Simulation summary

| Formula | System | Theory | Remark | BE(Ni 2p3/2) relative to the Fermi edge with single-line experimental calibration [eV] |
|---|---|---|---|---|
| clean (010)-oriented NiSi surface (Pnma convention, b shorter than a and c) | surface Ni atom (bonded to 6 Si, and to W of the adsorbate; 1.3 Å below the adsorbate-free surface's top heavy atom) beside intact adsorbed WCl5, coverage 0.89 per nm² | RPBE ΔSCF on r2SCAN+rVV10 geometries | its lab check passed, but had no case like this; the thin slab distorts; the surface is metastable, as it has a lower form; its calibration, in a metal, may not carry over; at best metastable, as a reacted form is lower | 853.28 |